Within r2SCAN+rVV10, B_Si in ZnSnSi2O7 in C2, monoclinic (1 out of 6) is found to have a total spin moment per cell of 1 μ_B and a highest spin moment of any atom of 0.348 μ_B.
A neutral N vacancy (site 5 of 6) in InAl2N3 in Cm (36-atom cell) was studied in DFT (PBE) (remark: doubtful), where its total spin moment per cell equals 0.225 μ_B and its highest spin moment of any atom equals 0.005 μ_B.